Computed values

crystal	case	theory	remark	result
(101) face of alpha-cristobalite SiO2 carrying 4.9 hydroxyls per square nanometre as single silanols	N atom (in Cl4H2NSi2; bonded to 2 H and Si; accepting an H bond from O, donating an H bond to O) of the adsorbed product of the step O-Si(SiCl3)Cl2* + NH3 → O-Si(SiCl3)Cl(NH2)* + HCl (earlier: Si2Cl6 binds at O-H and loses Cl as HCl; SiCl3 = trichlorosilyl), coverage 0.61 × 10¹⁴ cm⁻²	PBEsol ΔSCF on r²SCAN+rVV10 geometries	its lab check passed, but had no case like this; the product may have lower forms	N 1s XPS binding energy referred to the vacuum level of the surface before adsorption and calibrated to a single measured peak 404.91 eV
bare Ru(0001)	N atom (bonded to 2 C and Hf, and to Ru of the surface; one of 3 alike) of intact adsorbed Hf(NEtMe)4, coverage 0.63 per nm²	r²SCAN ΔSCF on r²SCAN+rVV10 geometries	its lab check passed, but had no case like this	binding energy of the N 1s photoemission line (zero at the Fermi level, calibrated using one measured line) 398.61 eV
clean (100) surface of TiN	N atom (bonded to 2 C and Ta; N-C 1.44 to 1.46 Å, N-Ta 2.05 Å) of intact adsorbed Ta(NMe2)5, coverage 0.86 × 10¹⁴ cm⁻²	PBEsol ΔSCF on r²SCAN+rVV10 geometries	its lab check passed, but had no case like this; the hole is probably overscreened in this small cell	binding energy of the N 1s photoemission line (zero at the Fermi level, calibrated using one measured line) 398.75 eV; N 1s CLS relative to the substrate component 1.32 eV
amorphous Al2O3 with 7.2 OH per nm²	N atom (bonded to H, C and N; donating an H bond to O) of intact adsorbed 1,2,4-triazole, coverage 0.90 per nm²	PBEsol ΔSCF on r²SCAN+rVV10 geometries	one small patch, and a learned potential made the glass; the surface is metastable, as it has a lower form	N 1s XPS binding energy referred to the vacuum level of the surface before adsorption and calibrated to a single measured peak 406.96 eV
β-Si3N4(0001) with 6.0 NH2 and 6.0 NH per nm²	surface N atom (bonded to 2 H and Si, and to Hf of the adsorbate; 0.1 Å above the adsorbate-free surface's top heavy atom; one of 3 alike) beside the adsorbed product of the step Hf-N-H* + Ti(NMe2)4 → Hf-N-Ti(NMe2)3* + HNMe2 (earlier: HfCl4 binds at N-H and loses Cl as HCl, then NH3 replaces the grafted group's Cl with NH2, releasing HCl (three times)), coverage 0.67 per nm²	PBEsol ΔSCF on r²SCAN+rVV10 geometries	its lab check passed, but had no case like this; the product may have lower forms	N 1s XPS binding energy referred to the vacuum level of the surface before adsorption and calibrated to a single measured peak 402.17 eV; N 1s CLS relative to the substrate component 1.62 eV
bare, unpassivated (-111) surface of the monoclinic polymorph of HfO2	N atom (bonded to H and 2 Si, and to Hf of the surface) of intact adsorbed SiMe3(NHSiMe3), coverage 0.76 × 10¹⁴ cm⁻²	HSE06 ΔSCF on r²SCAN+rVV10 geometries	its lab check passed, but had no case like this; at best metastable, as a reacted form is lower	N 1s XPS binding energy referred to the vacuum level of the surface before adsorption and calibrated to a single measured peak 403.77 eV
AlN(0001), with NH2 on three in four of the top Al atoms and NH3 on the rest	surface N atom (bonded to 3 H and Al; donating 2 H bonds to N, donating an H bond to O; 0.1 Å below the adsorbate-free surface's top heavy atom) beside reacted HCOOH (split into CHO2 (with no bond to the surface) and H (on N)), coverage 1.00 per nm²	PBEsol ΔSCF on r²SCAN+rVV10 geometries	its lab check passed, but had no case like this; the slab has an unscreened polarization field; the slab's own field lowers the top's lines by roughly 0.55 eV against the substrate's; other products may be lower	N 1s XPS binding energy referred to the vacuum level of the surface before adsorption and calibrated to a single measured peak 402.98 eV; N 1s CLS relative to the substrate component 2.13 eV
gaseous bis(tert-butylamino)silane (SiH2(NHtBu)2)	N atom (bonded to H, C and Si; one of 2 alike), isolated, in vacuum	PBEsol ΔSCF on r²SCAN+rVV10 geometries	-	EB(N 1s) (E_vac = 0, calibrated to one experimental line) 403.65 eV; ΔEB(N 1s) relative to N bound to 3 H in NH3(g) -1.87 eV
Mo(110), with half a layer of O in threefold hollows (2×1)	N atom (bonded to 2 C and Hf) of intact adsorbed HfCp(NMe2)3, coverage 0.89 per nm²	r²SCAN ΔSCF on r²SCAN+rVV10 geometries	its lab check passed, but had no case like this; at best metastable, as a reacted form is lower; the hole is probably overscreened in this small cell	binding energy of the N 1s photoemission line (zero at the Fermi level, calibrated using one measured line) 397.81 eV
(111) surface of iridium with 25% of its fcc hollows occupied by oxygen in a 2×2 superstructure	N atom (bonded to 2 C and Hf, and to Ir of the surface; one of 2 alike) of intact adsorbed Hf(NMe2)4, coverage 0.98 × 10¹⁴ cm⁻²	r²SCAN ΔSCF on r²SCAN+rVV10 geometries	its lab check passed, but had no case like this	binding energy of the N 1s photoemission line (zero at the Fermi level, calibrated using one measured line) 397.75 eV
H–Si(100)(2×1) with one Si–H bond per dimer atom	N atom (in C9H17HfN2; bonded to 2 C and Hf; one of 2 alike) of the adsorbed product of the step Si-H* + HfCp(NMe2)3 → Si-Hf(C5H5)(NMe2)2* + HNMe2, coverage 0.85 × 10¹⁴ cm⁻²	PBEsol ΔSCF on r²SCAN+rVV10 geometries	its lab check passed, but had no case like this; the product may have lower forms	N 1s XPS binding energy referred to the vacuum level of the surface before adsorption and calibrated to a single measured peak 402.93 eV
gaseous (tert-butyl)tris(dimethylamido)tin (Sn(tBu)(NMe2)3)	N atom (bonded to 2 C and Sn; one of 3 alike), isolated, in vacuum	HSE06 ΔSCF on r²SCAN+rVV10 geometries	-	EB(N 1s) (E_vac = 0, calibrated to one experimental line) 403.23 eV; ΔEB(N 1s) relative to N bound to 3 H in NH3(g) -2.29 eV
NH2/H-terminated GaN(10-10) (one NH2 on each top-layer Ga, one H on each top-layer N)	surface N atom (bonded to H and Ga, and to Si of the adsorbate; accepting an H bond from N, donating an H bond to N; 0.1 Å above the adsorbate-free surface's top heavy atom) beside the adsorbed product of the step N-H* + SiMe3(NMe2) → N-SiMe3* + HNMe2, coverage 1.01 × 10¹⁴ cm⁻²	PBEsol ΔSCF on r²SCAN+rVV10 geometries	its lab check passed, but had no case like this; the product may have lower forms	N 1s XPS binding energy referred to the vacuum level of the surface before adsorption and calibrated to a single measured peak 401.38 eV; N 1s CLS relative to the substrate component 0.15 eV
a-InGaZnO4 (6.9 OH/nm²)	N atom (bonded to 2 C and Zr, and to Ga of the surface; N-C 1.47 to 1.48 Å, N-Zr 2.26 Å, N-surface Ga 2.07 Å) of intact adsorbed ZrCp(NMe2)3, coverage 0.86 × 10¹⁴ cm⁻²	PBEsol ΔSCF on r²SCAN+rVV10 geometries	its lab check passed, but had no case like this; one small patch, and a learned potential made the glass; the surface is metastable, as it has a lower form; at best metastable, as a reacted form is lower	N 1s XPS binding energy referred to the vacuum level of the surface before adsorption and calibrated to a single measured peak 403.87 eV
clean Rh(111)	N atom (bonded to 2 C and Ta, and to Rh of the surface; one of 3 alike) of intact adsorbed Ta(NMe2)5, coverage 1.01 × 10¹⁴ cm⁻²	PBEsol ΔSCF on r²SCAN+rVV10 geometries	its lab check passed, but had no case like this; at best metastable, as a reacted form is lower	binding energy of the N 1s photoemission line (zero at the Fermi level, calibrated using one measured line) 398.54 eV